Computed values

formula & functional & remark & log10 of the high-pressure rate constant in s⁻¹ (200 °C) & log10 of the high-pressure rate constant in s⁻¹ (300 °C) & log10 of the high-pressure rate constant in s⁻¹ (400 °C) \\
\hline
gas-phase reaction Ge(iPr)4 → GeH(iPr)3 + propene & transition-state theory on PBE0-D3(BJ) & not checked against measurements & -26.9 & -19.6 & -14.5 \\
gas-phase reaction ZnMe(iPr) → ZnHMe + propene & transition-state theory on ωB97M-V//PBE0-D3(BJ) & not checked against measurements & -8.2 & -4.4 & -1.7 \\
gas-phase reaction GaH2(iBu) → GaH + isobutane & transition-state theory on ωB97M-V//PBE0-D3(BJ) & not checked against measurements & -16.5 & -11.2 & -7.5 \\
gas-phase reaction AlH2(NEt2) → AlH + HNEt2 & transition-state theory on r²SCAN-D4//PBE0-D3(BJ) & not checked against measurements; the program warned about an electronic state & -15.3 & -10.3 & -6.7 \\
gas-phase reaction BiH2(OiPr) → BiH3 + Me2CO & transition-state theory on CCSD(T)//PBE0-D3(BJ) & not checked against measurements & -9.1 & -5.2 & -2.4 \\
the gas-phase reaction Cd(NMe2)2 → CdH(NMe2) + MeN=CH2 & transition-state theory on r²SCAN-D4//PBE0-D3(BJ) & not checked against measurements & -4.8 & -1.6 & 0.7 \\
gas-phase reaction TaCl4(NEtMe) → TaCl4(NHMe) + C2H4 & transition-state theory on ωB97M(2)//PBE0-D3(BJ) & not checked against measurements & -15.1 & -10.0 & -6.4 \\
gas-phase reaction CrO2Et2 → CrO2HEt + C2H4 & transition-state theory on ωB97M-V & not checked against measurements & -1.8 & 0.8 & 2.7 \\